1. AlSb in F-43m, cubic, Si substituting for Sb at the Al core of a 30° Shockley partial, Burgers vector 1/6⟨112⟩, line along ⟨110⟩, glide plane (111), core structure: glide set, with its core atoms paired along the line, one defect per 17.5 Å of line: HSE06 on r2SCAN geometries (remark: not checked against measurements) most stable charge state (at the core, Fermi level at mid-gap) -1 e, most stable charge state (in the bulk, Fermi level at mid-gap) -1 e
2. gas-phase reaction B(CH3)3 + N2H4 → B(CH3)2(NHNH2) + CH4: transition-state theory with Eckart tunneling on r2SCAN-D4//ωB97X-D3(BJ) (remark: the same calculation in ωB97M-V missed its lab check on rates) log10 of the rate constant in cm³ molecule⁻¹ s⁻¹ (100 °C, high-pressure limit) -24.4, log10 of the rate constant in cm³ molecule⁻¹ s⁻¹ (200 °C, high-pressure limit) -22.4, log10 of the rate constant in cm³ molecule⁻¹ s⁻¹ (300 °C, high-pressure limit) -21.0, log10 of the rate constant in cm³ molecule⁻¹ s⁻¹ (400 °C, high-pressure limit) -19.9
3. reaction chd* → cyclo[CH2CHCHCHCHCH]* + H* on Mo(110) precovered with 2.3 (EtCp) per nm², 1.75 nm² cell, chd: 1,3-cyclohexadiene: rev-vdW-DF2 C-H distance in the transition state (breaking bond) 1.52 Å, magnitude of the transition state's imaginary frequency (rigid slab) 917 cm-1, net Bader charge on the adsorbate in the transition state -1.18 e, zero-point correction to the forward barrier -0.15 eV
4. near-interface Ga dangling bond (3 × N back bonds) with OH added, Si3N4 on polar GaN faces, Ga-face GaN(0001)/Si3N4, interface no. 1, 0.6 Å on the GaN side: HISS (remark: one site in one model; shallow levels aren't counted; a lower structure may be missing; its depth differs with its charge) stable charge across the gap of GaN 0.00 e
5. Ni2Si in Pnma, orthorhombic, freestanding NW (wire axis ∥ [100], D = 0.81 nm), 24 atoms/cell, cell formula Ni16Si8: DFT-r2SCAN (remark: partly reconstructed from the ideal cut) density of states at the Fermi level 0.396 states/(eV atom)
6. a Ga vacancy near the interface of pseudomorphic In0.5Ga0.5As on InP(001), 5.2 Å into the In0.5Ga0.5As from interface 1, at a site bonded to 4 As: DFT-HSE06 (remark: one site in one model; a metastable level; the defect moves or rebonds away from this site; this method missed its lab check) vertical level above valence band of In0.5Ga0.5As (charge +3 to +2) 0.71 eV, relaxation energy after the vertical transition (charge +3 to +2) 0.55 eV, mass-weighted displacement ΔQ between the charge states (+3/+2) 12.4 amu^½ Å
7. Pd-doped Al(111) (one substitutional dopant, site 2.4 Å below the surface): r2SCAN+rVV10 on rescaled rev-vdW-DF2 geometries (remark: the same calculation in rev-vdW-DF2 missed its lab check on pure metals) substitution energy (Pd taken from solid Pd, Al returned to solid Al) -1.41 eV, segregation energy (from the like site 4.7 Å deep, negative if this site is favored) 0.02 eV
8. IrCl(CO)3* → Ir(CO)3* + Cl* on Si-terminated IrSi(011) (b < a < c) with 19.1 Ir nm⁻² preadsorbed, slab area 1.57 × 10⁻¹⁴ cm² per cell: optB88-vdW//rev-vdW-DF2 (remark: the same calculation in rev-vdW-DF2 missed its lab check on clean surfaces' barriers; an adsorbed state may be short-lived; it may split as it lands) activation barrier from the adsorbed reactant 0.19 eV
9. (Ca, Ti) co-doped layered hexagonal AlN with 8.33% Ca and 8.33% Ti on the cation sites, layers held flat, Al40Ca4Ti4N48 SQS supercell, one configuration, coherent with wurtzite (0001) at -3% biaxial strain: DFT (LDA) (remark: not checked against measurements) lattice constant a 3.067 Å, lattice constant c 4.598 Å
10. Ir(111) (clean), band of the Hf-N stretch of N bonded to two C, Hf and Ir (mixed with the skeletal bend at N bonded to two C, Hf and Ir; one mode per cell) at the reacting site after the step Hf(NMe2)4 → Hf(NMe2)3* + NMe2*, computational cell 1.0 nm² in area: DFT-PBEsol (remark: the product may have lower forms) mean length of the stretching bonds 2.127 Å
11. free pair of neutral technetium and rhenium atoms, lowest-lying state found, measured from the free-atom dissociation limit: scalar-relativistic MP2 (remark: not checked against measurements; lacks spin-orbit coupling, which matters here; less sure, as one determinant describes the pair poorly) interaction energy (1.2 Å apart) 78.76 eV
12. amorphous GaZnO_x (Ga/Zn = 1/5), O atom (neighbours Ga at 1.97 Å (which has 4 O), Zn at 1.98 Å (3 O), Zn at 1.99 Å (4 O), Zn at 2.09 Å (3 O); 2.62 Å from the defect) at an O vacancy holding one H (charge +1; as H on metal; the missing O was bonded to 1 Ga and 3 Zn; nearest metals Ga at 1.8 Å, Zn at 2.0 Å, Zn at 2.5 Å, Zn at 2.7 Å and Ga at 3.2 Å): DFT-r2SCAN (remark: not checked against measurements; a learned potential made the glass; without the cell's charged background, about 0.2 eV higher per unit of positive charge; with the core hole its sign may differ) initial-state O 1s binding-energy shift (relative to its element's mean in the defect-free film) 0.89 eV, initial-state O 1s binding-energy shift (relative to the same atom without the defect) 0.71 eV
13. low quartz (SiO2), C_Si-K_i complex, charge 0, spin 1/2, about C1 symmetry, nucleus: Si with 4 O at 1.60 to 1.64 Å, 2.67 Å from the atom with the most spin: DFT-HSE06 (remark: the isotropic part lacks core polarization) principal ²⁹Si hyperfine value (smallest in size) -12.0 MHz, principal ²⁹Si hyperfine value (middle in size) -12.1 MHz, principal ²⁹Si hyperfine value (largest in size) -17.6 MHz
14. ZrSi2 in Cmcm, orthorhombic, oxygen atoms inserted at random interstitial positions, 5.9 defects per 100 lattice sites, static lattice, directionally averaged: PBEsol + Kubo-Greenwood (remark: not checked against measurements) residual resistivity 105 μΩ cm, residual resistivity per defect concentration 18 μΩ cm per % of sites
15. amorphous In-Ga-Zn oxide (In:Ga:Zn = 3:2:1), In atom (bonded to 6 O; 3.97 Å from the defect) at an O vacancy (charge 0; the missing O was bonded to 1 In and 2 Ga; nearest metals In at 1.7 Å, Ga at 1.8 Å, Ga at 2.6 Å, Ga at 3.1 Å and In at 3.8 Å): DFT-r2SCAN (remark: not checked against measurements; a learned potential made the glass; with the core hole its sign may differ) initial-state In 1s binding-energy shift (relative to its element's mean in the defect-free film) 0.06 eV, initial-state In 1s binding-energy shift (relative to the same atom without the defect) 0.15 eV
16. diamond cubic Si in Fd-3m, cubic, Au_Si-Bi_Si complex, charge -1, spin 1/2, about C1 symmetry, nucleus: Si with 4 Si at 2.36 to 2.37 Å, 5.93 Å from the atom with the most spin: DFT-HSE06 (remark: the isotropic part lacks core polarization) isotropic ²⁹Si hyperfine coupling a -18.7 MHz, axial ²⁹Si hyperfine coupling b (A∥ = a + 2b) -3.71 MHz
17. electron-impact ion-pair formation from gas-phase Mo(SiH3)F5 giving rearranged Mo(SiH3)F4⁺ and F⁻: CCSD(T)//ωB97X-D3(BJ) (remark: not checked against measurements; some of this molecule's thresholds have a large triples correction) thermochemical threshold energy at 0 K 7.64 eV
18. amorphous In-Ga oxide (In:Ga = 1:1), O atom (bonded to 2 In and 1 Ga; 2.70 Å from the defect) at an O vacancy (charge 0; the missing O was bonded to 3 In and 1 Ga; nearest metals Ga at 1.6 Å, In at 2.1 Å, In at 2.6 Å, In at 2.6 Å and Ga at 3.6 Å): DFT-r2SCAN (remark: not checked against measurements; a learned potential made the glass; with the core hole its sign may differ) initial-state O 1s binding-energy shift (relative to its element's mean in the defect-free film) 0.01 eV, initial-state O 1s binding-energy shift (relative to the same atom without the defect) 0.27 eV
19. SnCu3 in Pmmn, orthorhombic, D0ₐ-type (b < c < a), uniaxial tensile stress along [100]: DFT-r2SCAN strain energy (at 10.6% tensile strain) 34.5 meV/atom, strain energy (at 11.2% tensile strain) 37.4 meV/atom, strain energy (at 12.5% tensile strain) 42.8 meV/atom
20. hydroxylated monoclinic HfO2(-111) surface with terminal and bridging OH densities of 2.3 and 2.3 nm⁻², respectively, reaction O-GaEt2* + H2O → O-GaEt(OH)* + C2H6 (co-reactant's ligand exchange; following O-H* + GaEt3 → O-GaEt2* + C2H6; the grafted Ga is bonded to one O and one OH of the surface), slab model with a 1.31 nm² lateral cell: rev-vdW-DF2//r2SCAN+rVV10 (remark: not checked against measurements) adsorption energy before reaction (negative if bound) -1.25 eV, reaction energy (from the separated reactants to the separated products) -1.55 eV, reaction energy (from the separated reactants to the adsorbed products, before desorption) -1.82 eV, desorption energy of the gaseous product 0.27 eV
21. initially bare ZrN(100), after adsorbing 7.2 Br per nm², 0.84 nm² cell: r2SCAN+rVV10 mean Bader charge before the modification (surface Zr bonded to 1 Br of the added atoms) 1.99 e, mean Bader charge after the modification (surface Zr bonded to 1 Br of the added atoms) 2.20 e, mean length of the intact back bonds to N before the modification (surface Zr bonded to 1 Br of the added atoms) 2.268 Å, mean length of the intact back bonds to N after the modification (surface Zr bonded to 1 Br of the added atoms) 2.296 Å
22. clean TiC(100), ordered monolayer of the thiol C8H18S (R-SH → RS* + ½ H2, R = octyl), coverage 4.29 molecules nm⁻², 2 per surface cell: rev-vdW-DF2 (remark: this kind of calculation missed its lab check) monolayer thickness (from the uncoated surface's top atom to the molecules', not counting H) 9.1 Å
23. atomic H on the Al/Ru-terminated RuAl(110) surface, 1.3 H atoms/nm², most stable site: r2SCAN+rVV10 on rescaled rev-vdW-DF2 geometries (remark: the same calculation in rev-vdW-DF2 missed its lab check on pure metals; the slab may have a lower magnetic state) adsorption energy (H taken from gaseous ½ H2, negative if exothermic) -0.80 eV
24. Co(iPr-amd)2 adsorbed on Co/Si-terminated CoSi(100) precovered with 14.1 Si per nm², 1.56 nm² cell, iPr-amd: N,N'-diisopropylacetamidinate: rev-vdW-DF2 (remark: this method missed its lab check on clean surfaces) adsorption energy (negative if bound) -2.26 eV
25. Hf0.5Zr0.5O2/SiO2 (IL)/Si(001), Si atom (bonded to 3 O at 1.62 to 1.67 Å and 1 Si at 2.42 Å; 1.3 Å from the defect's centre; 1.1 Å into the amorphous SiO2 from the SiO2/Hf0.5Zr0.5O2 interface nearest the channel's lower face) at an O vacancy (charge 0; 2.3 Å into the amorphous SiO2 from the SiO2/Hf0.5Zr0.5O2 interface nearest the channel's lower face) in a stack: r2SCAN ΔSCF on HSE06 geometries (remark: atoms' shifts narrowly missed their lab check; one small model of the interface; includes a wider rearrangement of the stack; the frozen core made Si's shifts 12% too large in test molecules) core-level Si 2p binding-energy shift (relative to the same atom without the defect) -1.13 eV
26. a free-standing (001) film of 6 cation layers cut from monoclinic (P21/c) ZrO2, 2×1 cell, bare, doped with 1 N for O and 1 F for O per 54 Å² cell, dopants in the second cation layer: r2SCAN+rVV10 (remark: not checked against measurements) solution energy (taking up HF and NH3 and giving off H2O) 1.777 eV per N, change on doping in the vacuum-level step (face near the dopants minus far face) -0.01 eV
27. amorphous InGaO_x (In/Ga = 2/1), Ga atom (neighbours O at 1.90, 1.91, 1.97 and 2.02 Å; H at 1.72 Å; nearest metal Ga at 3.11 Å; 1.72 Å from the defect) at an O vacancy with one H 4.4 Å away (charge +1; as H on metal; the missing O was bonded to 1 In and 2 Ga; the metals nearest to the vacant site are Ga at 2.1 Å, Ga at 2.5 Å, In at 2.7 Å, In at 3.1 Å and Ga at 3.2 Å): DFT-r2SCAN (remark: such values missed their lab check; a learned potential made the glass) quadrupole coupling C_Q of ⁷¹Ga 13.4 MHz, field-gradient asymmetry η 0.15
28. hexagonal La2O3 in P-3m1, trigonal, point defect Bi_La, total magnetization (μB): 0 for q = +2, 1 for q = +1: DFT-r2SCAN (remark: one charge is never the lowest (negative U); one vibration describes it poorly; the host also self-traps holes; from an extrapolated curve; such barriers missed their lab check, and real ones can be far lower) classical capture barrier from the configuration-coordinate curves (hole capture at charge +1) 0.14 eV, Marcus capture barrier (hole capture at charge +1) 0.04 eV
29. clean, dimerized Si0.5Ge0.5(100) with p(2x2) dimer buckling, surface Ge atom (bonded to 2 Si and Ge, and to C of the adsorbate; 0.5 Å below the adsorbate-free surface's top heavy atom) beside intact adsorbed acetylacetone (enol), adsorption density 0.82 nm⁻²: r2SCAN on r2SCAN+rVV10 geometries (remark: one random arrangement of the alloy) Bader charge of Ge (ground state) 0.15 e, Bader charge of Ge (with the core hole, counting its charge) -0.41 e
30. SiO2 on Si0.5Ge0.5(001) coherently strained to Si, Si dangling bond (backed by two Si and one Ge, a centre of the Pb family) with P in place of the Si near the interface, distance from interface 1 into the Si0.5Ge0.5: 0.9 Å: DFT-HSE06 (remark: one site in one model; not checked against measurements) passivation reaction energy (negative if exothermic) exchanging atoms with black P and Si (Fermi level at mid-gap of Si0.5Ge0.5) -1.52 eV
31. zinc-blende InAs in F-43m, Cr on In's site, charge +1, 2 unpaired electrons: DFT-PBEsol (remark: the host's gap nearly or wholly closes in this functional; sensitive to a small gap between the defect's levels) on-site force constant of Cr (in any direction) 10.6 eV/Å²
32. α-AlF3(01-12) at its fivefold-coordinated site, ligand transfer F* + Al(C2H5)3 → C2H5* + AlF(C2H5)2, which hands C2H5 to a top Al atom (originally bonded to 5 F), periodic surface cell, 1.92 nm² in area: ωB97M-V//r2SCAN+rVV10 (remark: r2SCAN+rVV10 missed its lab check on barriers; a higher saddle may lie on the way; a lower path may exist; a more strongly bound state lies off this path; the product has a lower form) overall barrier (largest rise from any state to a later one, desorption included) 3.20 eV